## gas-phase dissociative electron attachment e⁻ + i-C3F7I → CF3CFI⁻ + CF3, parent molecule: heptafluoro-2-iodopropane
B2GP-PLYP-D3(BJ)//ωB97X-D3(BJ) results
remark: not checked against measurements
thermochemical threshold Eth(0 K): 1.45 eV

## gas-phase dissociative ionization e⁻ + InMe2(OH) → InMe(OH) + CH3⁺ + 2 e⁻
B2GP-PLYP-D3(BJ)//ωB97X-D3(BJ) results
remark: not checked against measurements
thermochemical threshold Eth(0 K): 12.33 eV

## the gas-phase dissociative ionization e⁻ + TaCl4(dmp) → TaCl4 + dmp⁺ (rearranged) + 2 e⁻, dmp: 3-dimethylaminopropyl
PBE0-D3(BJ)//ωB97X-D3(BJ) results
remark: not checked against measurements
thermochemical threshold Eth(0 K): 8.16 eV

## the gas-phase dissociative electron attachment e⁻ + MoOCl(OtBu) → MoOCl⁻ + OtBu
ωB97M-V//ωB97X-D3(BJ) results
remark: not checked against measurements; a ground state's spin is unsure
thermochemical threshold Eth(0 K): 2.71 eV